Zr_Ta substitutional defect in amorphous TaC, site-averaged; DFT-r2SCAN (remark: a learned potential made the glass); atoms-in-molecules (AIM) charge on Zr 1.71 e; volume of the Bader basin of Zr 12.8 Å3; local moment on the Zr atom 0 Bohr magnetons; dNN of Zr 2.26 Å
Ti2CN in I41/amd, Zr migration by the vacancy mechanism, an ordered alloy, on Ti's site, paired with a vacancy of Ti; DFT-r2SCAN; net Bader charge of the Zr atom in the transition state 2.06 e; Zr magnetic moment at the saddle point 0 Bohr magnetons; relaxation volume at the saddle point 11.0 Å3; shortest Zr-N interatomic distance at the saddle point 2.18 Å; shortest Zr-C interatomic distance at the saddle point 2.19 Å